formula; symmetry; case; functional; result
Cu2In2NiRhZr2; P-4m2; -; r2SCAN; "lattice constant a 4.512 Å; lattice constant c 6.405 Å"
In2Al3P4Sb; Cm; -; HSE06; "lattice constant a 13.43 Å; lattice constant b 4.089 Å; lattice constant c 9.978 Å; density 3.857 g/cm³; mean distance to the nearest neighbour 2.431 Å; β of the conventional cell 119.1 °"
chalcopyrite As2CdSi; -; hafnium-on-cadmium substitution, sublattice concentration 1/10; r2SCAN; "lattice constant a 5.919 Å; lattice constant c 10.97 Å; mean distance from the doped site to its 4 nearest neighbours 2.614 Å; change in volume per atom 0.300 %"
ilmenite-type CuO3V; R-3; -; r2SCAN; "lattice constant a 4.936 Å; lattice constant c 14.07 Å"
NbO8V2W; Cm; fluorine-on-oxygen substitution (site 4 of 8), sublattice concentration 1/24; r2SCAN; "lattice constant a 12.52 Å; lattice constant b 3.867 Å; lattice constant c 6.632 Å; mean distance from the doped site to its 4 nearest neighbours 2.188 Å; change in volume per atom 1.160 %"
ordered Ta0.75Nb0.25W; Pmmm; -; r2SCAN; "lattice constant a 3.226 Å; lattice constant b 4.565 Å; lattice constant c 9.127 Å"
Cl3CoK; P6_3/mmc; -; HSE06; "lattice constant a 6.986 Å; lattice constant c 6.017 Å; density 2.668 g/cm³; mean distance to the nearest neighbour 2.659 Å; shortest distance between two atoms 2.450 Å"
Al4CuMn3; P4/mmm; -; PBEsol; "lattice constant a 2.754 Å; lattice constant c 13.45 Å"
HfO4V; -; (001) film, approximately 10 Å in thickness, {110}-oriented with respect to the parent tetragonal axes; PBEsol; "lattice constant a 3.070 Å; lattice constant b 6.572 Å; mean distance to the nearest neighbour 1.898 Å; height between the outermost atoms 9.484 Å"
Ag8LaTe6; R-3; antimony-on-silver substitution (7-fold site), sublattice concentration 1/16; r2SCAN; "lattice constant a 8.030 Å; lattice constant c 23.02 Å; mean distance from the doped site to its 7 nearest neighbours 3.054 Å; change in volume per atom 4.393 %"
ilmenite-type CdO3Sn; -; erbium-on-cadmium substitution, sublattice concentration 1/8; PBEsol; "lattice constant a 5.497 Å; lattice constant c 15.04 Å; mean distance from the doped site to its 6 nearest neighbours 2.304 Å; change in volume per atom 1.098 %"
SSn3Zr5; P6_3/mcm; -; r2SCAN; "lattice constant a 8.557 Å; lattice constant c 5.991 Å"